Simulation summary

When a surface Mo atom (bonded to 2 O and 10 Mo, and to Cl of the adsorbate; 1.1 Å below the adsorbate-free surface's top heavy atom; one of 2 alike) beside intact adsorbed MoCl5 on Mo(110)-(2×1) with 0.5 ML of O in threefold hollow sites (coverage 0.89 per nm²) is calculated with RPBE ΔSCF on r2SCAN+rVV10 geometries (remark: its lab check passed, but had no case like this; partly dissociated, with a bond stretched by over 18%; at best metastable, as a reacted form is lower), the core-level Mo 3d5/2 binding energy (from the Fermi level, calibrated to one measured line) is 228.28 eV and the core-level Mo 3d5/2 binding-energy shift (relative to the substrate's own line) is 0.39 eV.